Simulation summary

The reaction O-H* + Ru(EtCp)2 → O-Ru(EtCp)* + EtCpH (Ru(EtCp)2 = bis(ethylcyclopentadienyl)ruthenium) at a full inhibitor layer of aniline (bound by aniline + OH* → C6H6N* + H2O; 4.2 per nm²), less one molecule per cell, on amorphous HfO2 with 6.7 OH per nm² (1.19 nm² cell) was studied in optB88-vdW//r2SCAN+rVV10 (remark: not checked against measurements; one patch of a glass that a learned potential made), where its ΔE_rxn (separated reactants → adsorbed products) equals 0.40 eV and its overall energy change of reaction from isolated reactants to isolated products equals 1.35 eV.
the reaction CHOH* → COH* + H* on Ru/Si-terminated CsCl-type RuSi(110) was studied in rev-vdW-DF2 (remark: not checked against measurements), where its surface reaction energy ΔE, each adsorbate in its own cell equals 0.14 eV.
Within r2SCAN+rVV10//rev-vdW-DF2, the dissociation of adsorbed MoO2Cl into adsorbed MoOCl and O on Mo(111) (remark: this method puts whole depositions too far uphill) is found to have a surface reaction energy ΔE, each adsorbate in its own cell of 0.40 eV.
Within rev-vdW-DF2, the reaction cyclo[CH2CH2CHCHCH]* → CpH* + H* on Si-terminated hexagonal MoSi2(10-11) (remark: not checked against measurements) is found to have a surface reaction energy ΔE, each adsorbate in its own cell of -0.03 eV.
the reaction Mo(N(CH3)2)4(NH2)* → Mo(HN(CH3)2)(N(CH3)2)3(NH)* on Mo/N-terminated β-Mo2N(001) was studied in optB88-vdW//rev-vdW-DF2 (remark: this method puts whole depositions too far uphill), where its surface reaction energy ΔE, each adsorbate in its own cell equals -0.37 eV.
Within optB88-vdW//rev-vdW-DF2, Al–ligand bond cleavage in Al(N(CH3)2)2* yielding Al(N(CH3)2)* and N(CH3)2* on the Al/Rh-terminated RhAl(110) slab (remark: this method puts whole depositions too far uphill) is found to have a surface reaction energy ΔE, each adsorbate in its own cell of 0.51 eV.
Within HSE06-D3(BJ)//r2SCAN+rVV10, the reaction Sn (adatom) + Ge (top layer) → Sn (top layer) + Ge (adatom) (an adatom's exchange into the top layer) on clean Si(001)-2×1, with its top layer of Ge (2.36 nm² cell) (remark: not checked against measurements) is found to have a ΔrE of 0.51 eV and an energy of reaction to the product, lowest-energy site found of 0.19 eV.
the reaction SiN(C(CH3)(NCH(CH3)2))(CH(CH3)2)* → iPr-amd* + Si* on Co/Si-terminated CoSi(100) (iPr-amd: N,N'-diisopropylacetamidinate) was studied in r2SCAN+rVV10//rev-vdW-DF2 (remark: not checked against measurements; the slab's lower magnetic state isn't used), where its surface reaction energy ΔE, each adsorbate in its own cell equals -0.42 eV.
The reaction [C4H9S]* + MoOF4 → F* + [C4H9S]MoOF3* at a full inhibitor layer of butanethiol (bound by BuSH → C4H9S* + ½ H2; 5.6 per nm²), less one molecule per cell, on bare (100) face of TiN (1.78 nm² periodic slab model) was studied in rev-vdW-DF2//r2SCAN+rVV10 (remark: not checked against measurements; the reference layer relaxed to a lower form), where its overall energy change of reaction from isolated reactants to isolated products equals 0.32 eV.
the elementary step SiHF* + * → SiF* + H* on NiSi2(111) with Si termination was studied in optB88-vdW//rev-vdW-DF2 (remark: not checked against measurements), where its surface reaction energy ΔE, each adsorbate in its own cell equals 0.10 eV.
The reaction H* + H* → H2(g) (recombinative desorption) at two neighbouring atoms of a step's edge (C-H and C-H) on vicinal 4H-SiC(0001) surface with bilayer steps and H termination (2.62 nm² simulation cell) was studied in RPBE//r2SCAN+rVV10 (remark: not checked against measurements; its electronic state is in doubt), where its ΔE_rxn (adsorbed products, before desorption) equals 3.96 eV and its energy of desorption of the gaseous product equals -0.03 eV.
the reaction Al(N(CH3)2)2Cl* → Al(N(CH3)2)Cl* + N(CH3)2* on Al-terminated θ-CuAl2(001) was studied in r2SCAN+rVV10//rev-vdW-DF2 (remark: this method puts whole depositions too far uphill), where its surface reaction energy ΔE, each adsorbate in its own cell equals 0.26 eV.
the reaction SiH3SiH2SiH2* → SiH2SiH2* + SiH3* on Si-terminated Mo5Si3(110) was studied in optB88-vdW//rev-vdW-DF2 (remark: not checked against measurements; a bond is so stretched that an adsorbate may be little more than its pieces), where its surface reaction energy ΔE, each adsorbate in its own cell equals -1.20 eV.
Within RPBE//rev-vdW-DF2, the step in which adsorbed Ni(CH3)Cl and adsorbed H react to give adsorbed NiCl and adsorbed CH4 on Al/Ni-terminated NiAl(110) (remark: this method puts whole depositions too far uphill) is found to have a surface reaction energy ΔE, each adsorbate in its own cell of -0.58 eV.
the reaction CH3N* → CH3* + N* on Si/Ti-terminated C54-TiSi2(131) (axes a < b < c) was studied in optB88-vdW//rev-vdW-DF2 (remark: not checked against measurements), where its surface reaction energy ΔE, each adsorbate in its own cell equals -0.28 eV.
The etch step *RhBr2 + *Br → RhBr3(g) (the Rh is an adatom, and takes Br from the terrace) on (111) surface of rhodium carrying 4.0 Br per nm² on the terrace (in-plane supercell area: 0.99 nm2) was studied in RPBE//r2SCAN+rVV10 (remark: not checked against measurements; its electronic state is in doubt; r2SCAN+rVV10's magnetism here may be an artefact; the product is barely a minimum), where its surface reaction energy before product desorption equals 0.32 eV.
the elementary step SiH2OCH3* + * → SiHOCH3* + H* on NbSi2(10-12) with Si termination was studied in RPBE//rev-vdW-DF2 (remark: not checked against measurements; the surface itself rearranges), where its surface reaction energy ΔE, each adsorbate in its own cell equals -0.29 eV.
Within optB88-vdW//r2SCAN+rVV10, the reaction NH2* + Si(OH)(OtBu)3 → C12H27O4Si* + NH3 (Si(OH)(OtBu)3 = tris(tert-butoxy)(hydroxy)silane) on amorphous Si3N4 surface with 4.3 NH2 nm⁻² and 4.3 NH nm⁻² (1.16 nm² periodic slab model) (remark: not checked against measurements; its edge-sharing tetrahedra may be unusually reactive; one patch of a glass that a learned potential made; the slab has a lower form) is found to have an overall energy change of reaction from isolated reactants to isolated products of -1.77 eV and an overall energy change from isolated reactants to isolated products (with annealing of the surface) of -1.98 eV.
The reaction [C2H3O2]* + Ru(C6H6)(chd) → [C2H3O2]Ru(C6H6)* + chd (Ru(C6H6)(chd) = (benzene)(1,3-cyclohexadiene)ruthenium) at a full inhibitor layer of acetic acid (bound by AcOH → C2H3O2* + ½ H2; 7.6 per nm²), less one molecule per cell, on clean ruthenium (0001) surface (1.57 nm² periodic slab model) was studied in optB88-vdW//r2SCAN+rVV10 (remark: not checked against measurements), where its overall energy change of reaction from isolated reactants to isolated products equals 2.41 eV.
Within r2SCAN+rVV10//rev-vdW-DF2, CH2CHCCH(ads) → CH2CHCC(ads) + H(ads) on CoAl(110) with mixed Al/Co termination (remark: not checked against measurements; the slab's lower magnetic state isn't used) is found to have a surface reaction energy ΔE, each adsorbate in its own cell of 0.06 eV.
The reaction [C6H6N]* + Mo(PhEt)2 → [C6H6N]Mo(PhEt)* + PhEt (Mo(PhEt)2 = bis(ethylbenzene)molybdenum) at a full inhibitor layer of aniline (bound by aniline + OH* → C6H6N* + H2O; 4.5 per nm²) on non-crystalline Al2O3 with 7.2 surface OH groups per square nanometer (1.11 nm² periodic slab model) was studied in r2SCAN+rVV10 (remark: not checked against measurements; one patch of a glass that a learned potential made; the slab has a lower form), where its ΔE_rxn (separated reactants → adsorbed products) equals 1.49 eV and its overall energy change of reaction from isolated reactants to isolated products equals 2.02 eV.
The reaction Hf-O + HF → Hf-F + H-O of one molecule with one Hf-O bond in amorphous phase of HfAl2O5 (lowest value found among bonds of this type) was studied in r2SCAN on r2SCAN+rVV10 geometries (remark: the same calculation in r2SCAN+rVV10 missed its lab check on reaction energies; a learned potential made the glass; the search is unsure in glasses with a metal; the attacked bond doesn't fully break), where its net reaction energy E_rxn (reference: molecule in vacuum and empty glass matrix, negative values favorable) equals -1.25 eV.
Within optB88-vdW//r2SCAN+rVV10, the reaction Cl* + SiH3Me → H* + SiH2MeCl (SiH3Me = methylsilane) on Si0.5Ge0.5(100)-(2×1):Cl (1 Cl per dimer atom) (1.22 nm² periodic slab model) (remark: not checked against measurements; one random arrangement of the alloy) is found to have a ΔE_rxn (separated reactants → adsorbed products) of -0.37 eV, an overall energy change of reaction from isolated reactants to isolated products of -0.24 eV and an energy required to desorb the gaseous product of 0.12 eV.
Within RPBE//rev-vdW-DF2, the reaction Ir(Cp)* + H* → Ir* + CpH* on Ir(111) (remark: this method puts whole depositions too far uphill) is found to have a surface reaction energy ΔE, each adsorbate in its own cell of 1.53 eV.
Within optB88-vdW//rev-vdW-DF2, the dissociation of adsorbed CH3CHCH2 into adsorbed CH2CHCH2 and H on Ni(111) (remark: not checked against measurements) is found to have a surface reaction energy ΔE, each adsorbate in its own cell of -0.12 eV.
The etch step (*Si)SiF3 + F(g) → *Si• + SiF4(g) (F• breaking the last Si-Si back bond; once the site has reacted with 2 F2) on Si(110), with one F on each top Si atom (1.25 nm² cell) was studied in r2SCAN+rVV10 (remark: not checked against measurements), where its ΔEr from isolated reactants to desorbed products equals -5.24 eV, its ΔE from separated reactants to adsorbed products, prior to desorption equals -5.61 eV and its ΔE_des of the gaseous product equals 0.37 eV.
The etch step *AlF + *F → AlF2(g) (the Al is an adatom, and takes F from the terrace) on (111) surface of aluminum carrying 0.9 F per nm² on the terrace (in-plane supercell area: 1.10 nm2) was studied in RPBE//r2SCAN+rVV10 (remark: not checked against measurements; the initial surface has a lower form), where its surface reaction energy before product desorption equals -0.67 eV.
The reaction [C4H9O3P]H* + Ru(EtCp)(dmpd) → [C4H9O3P]Ru(EtCp)* + Hdmpd (Ru(EtCp)(dmpd) = (2,4-dimethylpentadienyl)(ethylcyclopentadienyl)ruthenium) at a full inhibitor layer of butylphosphonic acid (bound by BuPO3H2 + OH* → PC4H10O3* + H2O; 3.4 per nm²) on non-crystalline SiO2 with 4.1 surface OH groups per square nanometer (1.45 nm² periodic slab model) was studied in r2SCAN+rVV10 (remark: not checked against measurements; one patch of a glass that a learned potential made; the slab has a lower form), where its ΔE_rxn (separated reactants → adsorbed products) equals -0.42 eV.
Within rev-vdW-DF2, the reaction Ni(CO)* → Ni* + CO* on Ni-terminated δ-Ni2Si(100) (axes b < a < c) (remark: this method puts whole depositions too far uphill) is found to have a surface reaction energy ΔE, each adsorbate in its own cell of 0.04 eV.
The reaction Si-O + NH3 → Si-NH2 + H-O of one molecule with one Si-O bond in hybrid organosilica glass (SiCOH) with CH2 substituted for one in four bridging oxygens (simulation cell Si32C16O48H32) (on average for 3 bonds taken as representative) was studied in r2SCAN+rVV10 (remark: this method missed its lab check on reaction energies; the glass is a bond-switching model), where its net reaction energy E_rxn (reference: molecule in vacuum and empty glass matrix, negative values favorable) equals 1.24 eV.
Within rev-vdW-DF2, the dissociation of adsorbed CH2OH into adsorbed HCHO and H on Cu(111) (remark: not checked against measurements) is found to have a surface reaction energy ΔE, each adsorbate in its own cell of -0.02 eV.
The reaction Be (adatom) + Ga (top layer) → Be (top layer) + Ga (adatom) (an adatom's exchange into the top layer) on clean (110) surface of GaAs (1.35 nm² simulation cell) was studied in r2SCAN+rVV10 (remark: not checked against measurements), where its ΔrE equals -0.71 eV.